DFT results

LDA run on orthorhombic Ti2Al (#62), (001)-oriented surface, 12.6 Å thick finished: theoretical VBM–CBM gap = 0.00 eV
HSE06 run on trigonal Pd2TeSe6 (#162), (11-20)-oriented surface, 6.7 Å thick finished: theoretical VBM–CBM gap = 0.73 eV
PBEsol run on monoclinic HgZn2Cd2STe4 (#5) finished: theoretical VBM–CBM gap = 0.49 eV
PBEsol+DMFT run on Fe9AlGa2 (Immm) finished: theoretical VBM–CBM gap = 0.00 eV
v2-sregTM run on Ti2MoNi (P4/mmm), (110) surface, 8.7 Å film finished: theoretical VBM–CBM gap = 0.00 eV
HISS run on orthorhombic In4GaAs2Sb3 (#44), (010)-oriented surface, 8.9 Å thick finished: theoretical VBM–CBM gap = 1.05 eV
HSE06 run on orthorhombic CrSeI (#59), ultrathin sheet, 2-layer finished: theoretical VBM–CBM gap = 0.99 eV
HSE06 run on orthorhombic Cd3Zn2Se2Te3 (#44), (010)-oriented surface, 8.7 Å thick finished: theoretical VBM–CBM gap = 2.00 eV
HSE06+D3(BJ) run on In2Ga4Te3Se3 (Cm), sheet, 2 layers finished: theoretical VBM–CBM gap = 1.89 eV
r2SCAN+SOC run on tetragonal Mg2IrSi2 (#127) finished: theoretical VBM–CBM gap = 0.00 eV
HSE06+D3(BJ) run on triclinic HfSn2S2Te3Se (#1) (remark: doubtful: it relaxed to a cell whose proportions differ from the given one's by over 8%) finished: theoretical VBM–CBM gap = 0.00 eV
HSE06 run on monoclinic In4AlP2Sb3 (#5), (100)-oriented surface, 19.5 Å thick finished: theoretical VBM–CBM gap = 1.38 eV
LDA run on Mg2SeTe (R-3m), (11-20) surface, 6.0 Å film (remark: doubtful: the gap is so narrow that the bands may be crossed or inverted) finished: theoretical VBM–CBM gap = 0.04 eV
HSE06 run on tetragonal Ti2NiAl (#139), (100)-oriented surface, 6.2 Å thick finished: theoretical VBM–CBM gap = 0.00 eV
r2SCAN run on OsAl, (110)-oriented film, ~11 Å thick, outermost Os replaced by Ru finished: theoretical VBM–CBM gap = 0.00 eV
HISS run on monoclinic zirconium(IV) sulfide (#11), (100)-oriented surface, 19.2 Å thick finished: theoretical VBM–CBM gap = 2.39 eV; vs measured: ZrS2 (P-3m1): band gap 1.68 eV (n-type)
PBEsol+SOC run on rhombohedral YCo2Zn (#160) finished: theoretical VBM–CBM gap = 0.00 eV
HSE06 run on Pt7Ni2, (11-20)-oriented film, film thickness ~7 Å, {211}-oriented with respect to the parent cubic axes finished: theoretical VBM–CBM gap = 0.00 eV
HSE12 run on YbZnPb, (10-10)-oriented film, ~8 Å thick, outermost Zn replaced by Li finished: theoretical VBM–CBM gap = 0.00 eV
HSE03 run on Mg2Ge2Se2STe3 (Cm) finished: theoretical VBM–CBM gap = 0.50 eV
HISS run on hexagonal Hf3O (#182), (11-20)-oriented surface, 5.5 Å thick finished: theoretical VBM–CBM gap = 0.00 eV
GW (G0W0 from r2SCAN) run on monoclinic Rb2In2Se3S (#6) finished: theoretical VBM–CBM gap = 2.26 eV
PBEsol run on triclinic Cu8Zn2GaGe (#2) finished: theoretical VBM–CBM gap = 0.00 eV
N12 run on monoclinic NdP5 (#11) (remark: doubtful: the result may owe much to the strain of another method's geometry) finished: theoretical VBM–CBM gap = 0.00 eV